First-principles data

| Formula | Case | Functional | Remark | Height above the adsorbate-free surface's top heavy atom [Å] |
|---|---|---|---|---|
| hydroxylated (-111) surface of monoclinic HfO2 with 2.3 terminal and 2.3 bridging OH groups per nm² | Br atom (in Br3Hf; bonded to Hf, and to Hf of the surface; Br-Hf 2.75 Å, Br-surface Hf 2.88 Å) of the adsorbed product of the step O-H* + HfBr4 → O-HfBr3* + HBr, coverage 0.76 per nm² | r²SCAN+rVV10 | the product may have lower forms | 1.1 |
| amorphous SiO2 surface at a coverage of 4.1 OH per nm² | I atom (bonded to Hf; I-Hf 2.69 Å; one of 2 alike) of intact adsorbed HfI4, coverage 0.69 per nm² | r²SCAN+rVV10 | one small patch, and a learned potential made the glass; the surface is metastable, as it has a lower form | 1.8 |
| am-Al2O3 with a surface F concentration of 7.2 at./nm² | Cl atom (bonded to Ta, and to Al of the surface; Cl-Ta 2.62 Å, Cl-surface Al 2.19 Å) of intact adsorbed TaCl5, coverage 0.90 per nm² | r²SCAN+rVV10 | one small patch, and a learned potential made the glass; the surface is metastable, as it has a lower form; a bond of the surface opens | -0.5 |
| clean Si-Co-Si trilayer-terminated CoSi2(111) | Co atom (in C4CoO4; bonded to 4 C, and to Si of the surface; Co-C 1.76 to 1.83 Å, Co-surface Si 2.46 Å) of reacted Co2(CO)8 (split into 2 × C4CoO4 (on Co and Si)), coverage 0.91 per nm² | r²SCAN+rVV10 | other products may be lower | 2.2 |
| pristine am-InGaZnO4 surface | Mo atom (bonded to 2 O and 2 Cl, and to 2 O of the surface) of intact adsorbed MoO2Cl2, coverage 0.86 per nm² | r²SCAN+rVV10 | one small patch, and a learned potential made the glass; partly dissociated, with a bond stretched by over 18%; at best metastable, as a reacted form is lower | 0.5 |
| bare Ru(0001) surface | N atom (in C8H24N4Ta; bonded to 2 C and Ta; N-C 1.44 Å, N-Ta 2.07 Å) of reacted Ta(NMe2)5 (split into C8H24N4Ta (on Ru) and C2H6N (on Ru)), coverage 0.99 per nm² | r²SCAN+rVV10 | other products may be lower | 4.3 |
| clean Si(100)-p(2×2) with buckled dimers | O atom (bonded to C; O-C 1.18 Å) of intact adsorbed Co(CO)3(NO), coverage 0.85 per nm² | r²SCAN+rVV10 | - | 1.9 |
| bare Ir(111) surface | Cl atom (in Cl3OW; bonded to W, and to Ir of the surface; Cl-W 2.48 Å, Cl-surface Ir 2.43 Å) of reacted WOCl4 (split into Cl3OW (on Ir) and Cl (on Ir)), coverage 0.98 per nm² | r²SCAN+rVV10 | other products may be lower | 2.5 |